First-principles data

## VAl (P-6m2)
PBEsol results
volume per atom: 14 A^3/atom

## CdZnSnGeO6 (R3), applied [0001]–[1-100] shear of +3.6%
PBEsol results
remark: doubtful
reciprocal of the direction-averaged inverse hole effective mass: 2.344 m₀

## kyawthuite (bismuth antimonate), applied [010]–[001] shear of +2.4%
PBEsol results
effective mass of electrons: 0.71 m₀

## CdTiSb2 (R3m)
PET-OMAD-S (machine-learned potential) results
lowest ω_opt(Γ) (< 0 if imaginary): 48.76 cm⁻¹

## ReSSe (P-3m1)
PBE+D3(BJ) results
elastic constant C33: 73.96 GPa
elastic constant C44: 18.36 GPa
ν (Hill average): 0.266

## WMoSe4, nanosheet
PBE results
electron affinity χ: 5.0 eV

## ScGe2GaSe5 (P3m1)
PBEsol results
remark: doubtful
density of states within about 0.2 eV of the Fermi energy: 0.111 states/eV per atom

## Na6BiSbO8 (P2), -4.5% biaxial strain parallel to (100), zero out-of-plane strain
SevenNet-0 (machine-learned potential) results
E(ε) − E(0): 27.52 meV/atom
average in-plane stress (σ_xx + σ_yy)/2 (tensile > 0): -8.277 GPa

## rutile HfO2 (P42/mnm)
B3LYP results
calculated E_gap: 5.8 eV
expt.: HfO2 (amorphous): band gap 5.7 eV (electron energy loss spectroscopy)

## Cd4Te3Se (P-43m)
Stillinger-Weber (force field) results
volume per atom: 32 A^3/atom

## V2NbC3 (P-3m1)
MACE-MPA-0 (machine-learned potential) results
elastic constant C44: 229.2 GPa

## ZrTi2Hf2N5 (R3m), in the unit cell of ZrTi2Nb2N5
r2SCAN results
density of states within about 0.2 eV of the Fermi energy: 0.332 states/eV per atom

## Si4C3Ge (Cm)
PBEsol results
volume per atom: 13 A^3/atom

## Zn2SnGeN4 (Pc), -1.5% (010) biaxial strain
GLLB-SC results
calculated E_gap: 1.6 eV

## AuNi3Ag2Sn2 (Pmm2)
PBE results
volume per atom: 16 A^3/atom

## NaMn2InTe4 (I-42m), [110] axis strained uniaxially by +4.5%
r2SCAN results
calculated E_gap: 1.7 eV